Calculated properties

Formula & Space group & Functional & Result \\
\hline
Al$_{8}$Cu$_{4}$Gd & #139 & DFT (r2SCAN) & net magnetic moment 0.00 μB per atom \\
Au$_{2}$Sr$_{3}$ & #148 & DFT (r2SCAN) & interband ε2 (0.5 eV) 55; interband ε2 (0.75 eV) 39; interband ε2 (1 eV) 33; interband ε2 (1.25 eV) 24; interband ε2 (1.5 eV) 18; interband ε2 (2 eV) 8.3 \\
La6CBi2N & Fm-3m & r2SCAN+rVV10 & mean Bader charge (La) 1.25 e; mean Bader charge (C) -2.04 e; mean Bader charge (Bi) -1.81 e; mean Bader charge (N) -1.85 e \\
AlPdNaF$_{6}$ & #163 & DFT (r2SCAN) & hole mass (in the ab plane) 13 m_e \\
ZnNi$_{4}$Y$_{2}$Ge$_{3}$ & #115 & DFT (r2SCAN) & width of hyperbolic range 0.00 eV; mean interband ε2 from 800 to 2500 nm 31 \\
Li$_{2}$Ge$_{3}$Br$_{8}$ & #12 & hybrid DFT (HSE06) & calculated least direct gap 3.29 eV; calculated band gap with spin-orbit coupling 3.24 eV \\
PdFe$_{4}$Ti & #216 & DFT (r2SCAN) & elastic constant (C11) 246 GPa; elastic constant (C12) 115 GPa; elastic constant (C44) 88.6 GPa \\
Ga$_{2}$Au$_{8}$Si & #12 & DFT (r2SCAN) & states at Fermi level with spin-orbit coupling 0.28 per eV per atom \\
Ca$_{6}$Sr$_{2}$Ba & #136 & DFT (r2SCAN) & states at the Fermi level per eV per atom of its element (Ba 5d) 1.53; states at the Fermi level per eV per atom of its element (Sr 4d) 1.18; states at the Fermi level per eV per atom of its element (Ca 3d) 0.74 \\
SnNaKF$_{6}$ & #33 & DFT (r2SCAN) & mean Bader charge (K) 0.91 e; mean Bader charge (Na) 0.91 e; mean Bader charge (Sn) 2.83 e; mean Bader charge (F) -0.78 e \\
MgP$_{6}$N$_{12}$H$_{4}$ & #64 & DFT (r2SCAN) & distance to the next valence band 0.00 eV \\
PuTh$_{2}$O$_{6}$ & #164 & DFT (r2SCAN) & electron density of states mass 20 m_e; effective density of conduction states at 300 K 2.2e+21 per cm³; distance to the next conduction band of its spin 0.00 eV; hole mass 23 m_e; hole density of states mass 12 m_e; effective density of valence states at 300 K 1.1e+21 per cm³ \\
GaZn$_{2}$Ir$_{5}$B$_{2}$ & #127 & DFT (r2SCAN) & unscreened plasma energy of free electrons 4.60 eV; least unscreened plasma energy over polarisations 3.74 eV; lowest plasmon 22.22 eV; sunlight absorbed by an opaque piece 46 %; daylight through a 10 nm film 31 %; width of hyperbolic range 0.00 eV \\
Li8InO6 & R-3 & DFT (r2SCAN) & volume 8.9 Å³ per atom \\
Ga$_{2}$SrSe$_{4}$ & #97 & r2SCAN+rVV10 & bulk modulus 36 GPa \\
ZnPd$_{2}$CaSr & #44 & DFT (r2SCAN) & field gradient Vzz (Zn) 7.40 ×10²¹ V/m²; field gradient's asymmetry (Zn) 0.74; quadrupole coupling size (Zn) 21.8 MHz; highest NQR line (Zn) 6.03 MHz \\